Calculated properties

HSE06 on r²SCAN geometries predicts that an O atom (bonded to 1 In, 1 Ga and 1 Zn; 3.43 Å from the defect) at an O vacancy holding two H (charge 0; as two H on metals; the missing O was bonded to 2 In and 1 Ga; nearest metals Ga at 1.8 Å, In at 2.1 Å, In at 2.5 Å, Ga at 3.0 Å and Zn at 3.0 Å) in amorphous In-Ga-Zn oxide (In:Ga:Zn = 2:3:1) (remark: such values missed their lab check; a learned potential made the glass) has a ¹⁷O quadrupolar coupling constant C_Q of -5.58 MHz. LAK on r²SCAN geometries predicts that an O atom (bonded to 4 In; 3.28 Å from the defect) at an O vacancy holding one H (charge +1; as H on metal; the missing O was bonded to 3 In and 1 Ga; nearest metals In at 2.0 Å, In at 2.1 Å, Ga at 2.1 Å, In at 2.7 Å and Ga at 3.7 Å) in In-Ga-O in the amorphous phase (In:Ga at. ratio 3:1) (remark: such values missed their lab check; a learned potential made the glass) has a ¹⁷O quadrupolar coupling constant C_Q of -3.14 MHz. HSE06 on r²SCAN geometries gives an O atom (bonded to 2 In and 1 Ga; 3.15 Å from the defect) at interstitial H (charge -1; as a hydroxyl; nearest metals Ga at 2.4 Å, Zn at 2.4 Å, In at 2.7 Å, Ga at 3.0 Å and Ga at 3.0 Å) in a-In–Ga–Zn–O with cation ratio In:Ga:Zn = 1:3:2 (remark: such values missed their lab check; a learned potential made the glass; metals trap two of the electrons, and in HSE06 such forms are almost never as stable as charge +1) a ¹⁷O quadrupolar coupling constant C_Q of 5.17 MHz. LAK on r²SCAN geometries gives an O atom (bonded to 1 In, 1 Ga and 2 Zn at 1.83 to 2.53 Å) in amorphous In-Ga-Zn oxide (In:Ga:Zn = 1:3:6) (defect-free, quenched sample 5) (remark: such values missed their lab check; a learned potential made the glass) a ¹⁷O quadrupolar coupling constant C_Q of 4.44 MHz.